MgZnNiTi3O9 in P3, no. 143 by r²SCAN+U and HSE06 (remark: signs depend on the cell's orientation) => piezoelectric strain coefficient (d11) -0.8 pC/N, piezoelectric strain coefficient (d14) -0.6 pC/N, piezoelectric strain coefficient (d15) -1.5 pC/N, piezoelectric strain coefficient (d22) 0.1 pC/N, piezoelectric strain coefficient (d31) -0.3 pC/N, piezoelectric strain coefficient (d33) 0.4 pC/N
AgCoRhF6 in P312, no. 149 by r²SCAN+U and HSE06 (remark: signs depend on the cell's orientation) => piezoelectric strain coefficient (d14) 3.4 pC/N, piezoelectric strain coefficient (d22) 2.0 pC/N
indium(II) sulfide in R3m, no. 160 by DFT (r2SCAN) (remark: signs depend on the cell's orientation) => piezoelectric strain coefficient (d15) 72.1 pC/N, piezoelectric strain coefficient (d22) 11.0 pC/N, piezoelectric strain coefficient (d31) -8.0 pC/N, piezoelectric strain coefficient (d33) 200 pC/N
SrZrGe2O7 in C2, no. 5 by DFT (r2SCAN) (remark: signs depend on the cell's orientation) => piezoelectric strain coefficient (d14) 6.8 pC/N, piezoelectric strain coefficient (d16) 4.5 pC/N, piezoelectric strain coefficient (d21) 1.1 pC/N, piezoelectric strain coefficient (d22) -2.6 pC/N, piezoelectric strain coefficient (d23) -1.5 pC/N, piezoelectric strain coefficient (d25) 2.9 pC/N
Ba2MgBi2 in Cmc21, no. 36 by r²SCAN+rVV10 and r²SCAN (remark: signs depend on the cell's orientation) => piezoelectric strain coefficient (d15) -2.0 pC/N, piezoelectric strain coefficient (d24) -18.6 pC/N, piezoelectric strain coefficient (d31) -3.3 pC/N, piezoelectric strain coefficient (d32) -17.6 pC/N, piezoelectric strain coefficient (d33) 26.2 pC/N
FeTiTe in F-43m by DFT (r2SCAN) (remark: signs depend on the cell's orientation) => piezoelectric strain coefficient (d14) 26.0 pC/N
MgCd3S4 in P-43m by r²SCAN+rVV10 and r²SCAN (remark: signs depend on the cell's orientation) => piezoelectric strain coefficient (d14) 13.1 pC/N
MgGaON in Pca21 by DFT (r2SCAN) (remark: signs depend on the cell's orientation) => piezoelectric strain coefficient (d15) 5.4 pC/N, piezoelectric strain coefficient (d24) 7.1 pC/N, piezoelectric strain coefficient (d31) 3.1 pC/N, piezoelectric strain coefficient (d32) 3.2 pC/N, piezoelectric strain coefficient (d33) -6.5 pC/N
CdAl4As4Se in R3m by DFT (r2SCAN) (remark: signs depend on the cell's orientation) => piezoelectric strain coefficient (d15) -0.2 pC/N, piezoelectric strain coefficient (d22) 0.1 pC/N, piezoelectric strain coefficient (d31) 0.0 pC/N, piezoelectric strain coefficient (d33) 0.5 pC/N
BaCa2WN4 in Pmn21, no. 31 by DFT (r2SCAN) (remark: signs depend on the cell's orientation) => piezoelectric strain coefficient (d15) 5.2 pC/N, piezoelectric strain coefficient (d24) 13.5 pC/N, piezoelectric strain coefficient (d31) 16.0 pC/N, piezoelectric strain coefficient (d32) -0.7 pC/N, piezoelectric strain coefficient (d33) -17.9 pC/N
NaAlO2 in P41212 by DFT (r2SCAN) (remark: signs depend on the cell's orientation) => piezoelectric strain coefficient (d14) 0.6 pC/N
GePN3 in P21, no. 4 by DFT (r2SCAN) (remark: signs depend on the cell's orientation) => piezoelectric strain coefficient (d14) 0.9 pC/N, piezoelectric strain coefficient (d16) -0.3 pC/N, piezoelectric strain coefficient (d21) -1.2 pC/N, piezoelectric strain coefficient (d22) -0.3 pC/N, piezoelectric strain coefficient (d23) 1.2 pC/N, piezoelectric strain coefficient (d25) -0.4 pC/N
Ca6Ni5O15 in P21, no. 4 by r²SCAN+U and HSE06 (remark: signs depend on the cell's orientation) => piezoelectric strain coefficient (d14) 0.6 pC/N, piezoelectric strain coefficient (d16) -2.2 pC/N, piezoelectric strain coefficient (d21) -0.3 pC/N, piezoelectric strain coefficient (d22) 1.8 pC/N, piezoelectric strain coefficient (d23) -1.1 pC/N, piezoelectric strain coefficient (d25) -1.5 pC/N
CuAu2PS4 in P1, no. 1 by DFT (r2SCAN) (remark: signs depend on the cell's orientation) => piezoelectric strain coefficient (d11) 1.0 pC/N, piezoelectric strain coefficient (d12) 0.4 pC/N, piezoelectric strain coefficient (d13) -6.8 pC/N, piezoelectric strain coefficient (d14) -4.9 pC/N, piezoelectric strain coefficient (d15) -5.6 pC/N, piezoelectric strain coefficient (d16) 14.6 pC/N
BaGeB2S6 in P1, no. 1 by DFT (r2SCAN) (remark: signs depend on the cell's orientation) => piezoelectric strain coefficient (d31) 1.3 pC/N, piezoelectric strain coefficient (d32) 0.5 pC/N, piezoelectric strain coefficient (d33) -6.0 pC/N, piezoelectric strain coefficient (d34) 4.7 pC/N, piezoelectric strain coefficient (d35) -5.7 pC/N, piezoelectric strain coefficient (d36) -7.9 pC/N
SrLaFeSnO6 in Pc, no. 7 by r²SCAN+U and HSE06 (remark: signs depend on the cell's orientation) => piezoelectric strain coefficient (d11) -1.8 pC/N, piezoelectric strain coefficient (d12) -0.3 pC/N, piezoelectric strain coefficient (d13) 1.3 pC/N, piezoelectric strain coefficient (d15) -1.2 pC/N, piezoelectric strain coefficient (d24) 1.1 pC/N, piezoelectric strain coefficient (d26) -1.0 pC/N